Calculated properties

hexagonal gallium monotelluride by DFT-LDA => density of states within about 0.2 eV of the Fermi energy 0.019 states/eV per atom, isotropic shear modulus μ (Hill approximation) 18.16 GPa, E_Hill 45.28 GPa, elastic stiffness c11 78.91 GPa, elastic stiffness c12 22.65 GPa, elastic stiffness c13 12.15 GPa
Ga5AlN6 [#146], +1% [0001] uniaxial strain by PBEsol+D3(BJ) => electron band mass 0.19 m_e
Ba2TiPbO6 [#99] by PBE0 => calculated energy gap 3.15 eV
Rh3Si2 [#164] by LAK => density of states within about 0.2 eV of the Fermi energy 0.244 states/eV per atom